First-principles data

Ni₃Al (trinickel aluminide) (space group #221), iodine interstitial, most stable site, I takes a site of Al and pushes that atom out, I next to 12 Ni, one Al atom moved from its own site to a site of Ni, host Ni displaced off the lattice sites, I taken from I2 gas
functional: r2SCAN
remark: not checked against measurements; run without spin, though r2SCAN would give the crystal moments; the lowest interstitial has a host atom off its site, which may take a high barrier to reach; in the undisturbed crystal it would dissolve less, bind to vacancies much more strongly and perhaps move faster; the small cell strains the interstitial, raising its energy
solution energy (without zero-point energy): 6.50 eV
solution energy (with zero-point energy): 6.52 eV

TaN (space group P-6m2), interstitial Rh
functional: RPBE on r2SCAN geometries
remark: not checked against measurements
solution energy (against bulk Rh): 10.44 eV

added titanium atom in amorphous SiOₓ at x = 1.5, charge state 0, averaged over the lowest-energy site in each cell
functional: r2SCAN+rVV10 on r2SCAN geometries
remark: not checked against measurements; the glass is a bond-switching model; the glass settled further in some cells
solution energy (against bulk Ti): 1.60 eV
solution energy (against a free Ti atom): -3.28 eV

TiSi₂ (titanium disilicide) (space group #63), ruthenium atom occupying a titanium lattice site, rich limits from the elemental reference phases or the onset of spontaneous vacancy formation, neglecting secondary compound phases
functional: optB86b-vdW on r2SCAN geometries
remark: not checked against measurements
solution energy (Ti-rich, Ru from bulk Ru): 2.00 eV
solution energy (Si-rich, Ru from bulk Ru): 0.31 eV

NbN (niobium nitride) (space group #187), sodium atom occupying a niobium lattice site
functional: RPBE on r2SCAN geometries
remark: not checked against measurements; a structure wasn't relaxed in its final electronic state
solution energy (against bulk Na and bulk Nb): 3.58 eV